Calculated properties

r2SCAN run on InGaZnO4 (amorphous, low density, 4.75 g/cm³), O atom (bonded to 2 Ga and 1 Zn; 2.87 Å from the defect) at interstitial H (charge -1; as a hydroxyl; nearest metals Zn at 2.4 Å, In at 2.7 Å, Ga at 3.0 Å, Zn at 3.4 Å and Zn at 4.0 Å) (remark: such values missed their lab check; a learned potential made the glass; metals trap two of the electrons, and in HSE06 such forms are almost never as stable as charge +1; includes a lasting rearrangement of the glass) finished: ¹⁷O C_Q = 5.21 MHz, EFG asymmetry parameter η = 0.64